Simulation summary

HSE06 ΔSCF on r2SCAN geometries gives the O atom (of those within 4 Å) whose 1s level changes most at an O vacancy (charge +2) in non-crystalline InGaZnO4 formed by cooling at 270 kelvin per picosecond (remark: not checked against measurements; a learned potential made the glass; some sites aren't minima in HSE06; some sites include a lasting rearrangement of the glass) a 1σ spread of the O 1s core-level binding-energy shift over 34 sites of 0.58 eV.
LAK ΔSCF on r2SCAN geometries gives the O atom (of those within 4 Å) whose 1s level changes most at an O vacancy holding one H (charge +1) in a-GaZnO (Ga:Zn = 2:1) (remark: not checked against measurements; a learned potential made the glass; some sites include a lasting rearrangement of the glass) a 1σ spread of the O 1s core-level binding-energy shift over 25 sites of 0.57 eV.
HSE06 ΔSCF on r2SCAN geometries gives the O atom (of those within 4 Å) whose 1s level changes most at an O vacancy holding one H (charge +1) in amorphous 1:3:6 indium-gallium-zinc oxide (remark: not checked against measurements; a learned potential made the glass; some sites include a lasting rearrangement of the glass) a 1σ spread of the O 1s core-level binding-energy shift over 24 sites of 0.42 eV.
LAK ΔSCF on r2SCAN geometries predicts that the O atom (of those within 4 Å) whose 1s level changes most at an O vacancy holding one H (charge +1) in amorphous 1:2:1 indium-gallium-zinc oxide (remark: not checked against measurements; a learned potential made the glass; some sites include a lasting rearrangement of the glass) has a 1σ spread of the O 1s core-level binding-energy shift over 24 sites of 0.47 eV.